First-principles data

Calculations on CoIr3 in Pm-3m with vdW-DF-C09 yield an average volume per atom of 13.2 Å3/atom.
Calculations on InAl3As2P2 in Pm with SevenNet-0 (machine-learned potential) yield an average volume per atom of 23.4 Å3/atom.